Crystal, Symmetry, System, Method, Remark, Density of states within about 0.4 eV of the Fermi energy [states/eV per atom]
La3CSb, Pm-3m, "Sr substituting for La, 1 in 24", HISS, -, 0.541
BaMg4In8, C2/m, "neutral H interstitial, 26-atom cell", DFT-LDA, -, 0.384
InCu2Ba, R-3m, -, DFT (PBEsol), -, 0.544
SnLaO, P4/nmm, "oxygen-site nitrogen (N_O), 1 out of 8", DFT (r2SCAN), doubtful, 0.292